Simulation summary

Compound, Symmetry, System, Method, Remark, Result
MnRu3Al2, P4/mmm, -, DFT-PBEsol, not the ground state, D(E) averaged from about 0.2 eV below to about 0.2 eV above E_F 0.644 states/eV per atom; spin polarisation near the Fermi level 29.47 %; largest on-site spin moment 2.461 μB; orbital moment m_orb of the most strongly magnetic element 0.026 μB
SrIr3Al2, P6/mmm, cell parameters taken from SrIr3Ga2, DFT (LDA), doubtful, D(E) averaged from about 0.2 eV below to about 0.2 eV above E_F 0.503 states/eV per atom
La2BiAs, P4/mmm, -, r2SCAN+D4, -, D(E) averaged from about 0.2 eV below to about 0.2 eV above E_F 0.058 states/eV per atom
NbCoAl, P-62m, -, rMS-RPBEl, -, D(E) averaged from about 0.2 eV below to about 0.2 eV above E_F 0.625 states/eV per atom
Rh4CuAl5, P4/mmm, -, MGGAC, -, D(E) averaged from about 0.2 eV below to about 0.2 eV above E_F 0.227 states/eV per atom
β-ZrSi, Cmcm, "-3% uniaxial strain along [001], other dimensions held", hybrid DFT (HSE06), -, D(E) averaged from about 0.2 eV below to about 0.2 eV above E_F 0.217 states/eV per atom; average v_F 6.088 10⁵ m/s; strain-induced change in total energy 13.99 meV per atom; tension-positive uniaxial stress -8.851 GPa
In5N2As3, Imm2, -, DFT-PBEsol, -, D(E) averaged from about 0.2 eV below to about 0.2 eV above E_F 0.060 states/eV per atom
Nb2PdS4, C2/m, -, DFT (r2SCAN), -, D(E) averaged from about 0.2 eV below to about 0.2 eV above E_F 0.489 states/eV per atom; modulus of rigidity (Hill average) 25.87 GPa; Young's modulus (Voigt–Reuss–Hill average) 70.93 GPa; ν_VRH 0.371; longitudinal acoustic velocity (polycrystalline average) 4.731 km/s; shear sound speed (polycrystalline) 2.143 km/s
MgSe2, P-3m1, -, DFT (r2SCAN), doubtful, D(E) averaged from about 0.2 eV below to about 0.2 eV above E_F 0.606 states/eV per atom
CrPdP, P-62m, up-up-down spin configuration, hybrid DFT (HSE06), -, D(E) averaged from about 0.2 eV below to about 0.2 eV above E_F 0.313 states/eV per atom; spin polarisation near the Fermi level 11.09 %; largest on-site spin moment 3.326 μB
TiNbCo3Al3, Pmm2, cell parameters taken from TiNbRu3Al3, BLYP, -, D(E) averaged from about 0.2 eV below to about 0.2 eV above E_F 1.189 states/eV per atom; spin polarisation near the Fermi level -21.81 %; largest on-site spin moment 1.225 μB
InGa3BAs5, R3m, -, DFT-PBEsol, -, D(E) averaged from about 0.2 eV below to about 0.2 eV above E_F 0.035 states/eV per atom